Simulation summary

monoclinic Cu7NaO4 (C2/m) was studied in r²SCAN, where its mass per unit volume equals 5.410 g/cc, its average distance from each atom to its closest neighbor equals 1.862 angstrom, its lattice constant a equals 6.245 angstrom, its length of lattice vector b equals 5.983 angstrom, its lattice constant c equals 8.763 angstrom and its angle β between the conventional lattice vectors a and c equals 94.45 deg.
rhombohedral Mn8TaZr3 (R3m) (NSP calculation) was studied in GGA-PBEsol, where its atomic volume equals 13 Å^3/atom.